Q: What does r²SCAN give for Ba3Ag2AuBi3 (Cmcm)?
A: The calculated bandgap energy is 0.00 eV.

Q: What does HSEsol give for RbAuSe$_{2}$ (rubidium gold selenide) (Pmmm)?
A: The calculated bandgap energy is 0.52 eV.

Q: What does GW (G0W0 from r²SCAN) give for Al$_{2}$SiCN$_{2}$ (P6$_{3}$mc)?
A: The calculated bandgap energy is 5.09 eV.

Task: estimate the GGA-PBE result for CALGO (CaGdAlO$_{4}$) (Cmc2$_{1}$).
Answer: calculated bandgap energy 2.81 eV
In experiments on CaGdAlO4 (I4/mmm), the band gap is 4.5 eV (single crystal).

Q: What does r²SCAN give for Sm$_{2}$Zn$_{6}$Ge$_{3}$ (samarium zinc germanide) (P-62m) (remark: 4f levels left out)?
A: The calculated bandgap energy is 0.00 eV.

Q: What does r²SCANh give for Li$_{2}$MgS$_{2}$ (lithium magnesium sulfide) (P-3m1)?
A: The calculated bandgap energy is 4.53 eV.

Q: What does r²SCANh give for Hf$_{3}$TiO$_{8}$ (hafnium titanium oxide) (I-42m)?
A: The calculated bandgap energy is 4.86 eV.

Q: What does r²SCAN+rVV10 give for Cs$_{3}$MnS$_{4}$ (cesium manganese sulfide) (P-6)?
A: The calculated bandgap energy is 1.10 eV.

Task: estimate the r²SCAN result for Hf$_{2}$N$_{2}$S (P6$_{3}$/mmc).
Answer: calculated bandgap energy 1.20 eV

Task: estimate the HSE result for CsNbN2 (Fd-3m).
Answer: calculated bandgap energy 2.60 eV

Q: What does r²SCAN+rVV10 give for sodium hexachloropalladate(IV) (Na$_{2}$PdCl$_{6}$) (Fm-3m)?
A: The calculated bandgap energy is 1.12 eV.

Q: What does HSE give for RhTeI (C2/m)?
A: The calculated bandgap energy is 1.08 eV.

Task: estimate the r²SCAN+rVV10 result for Tl$_{2}$ScInTe$_{4}$ (thallium scandium indium telluride) (I-42m).
Answer: calculated bandgap energy 1.26 eV

Task: estimate the vdW-DF-cx result for Ta3TeI7 (P3m1).
Answer: calculated bandgap energy 0.47 eV

Task: estimate the DD-r²SCANH with spin-orbit coupling result for CsAuCl$_{2}$ (cesium gold chloride) (I4/mcm).
Answer: calculated bandgap energy 5.91 eV

Task: estimate the HSE result for KLaCd2S4 (R-3m).
Answer: calculated bandgap energy 2.85 eV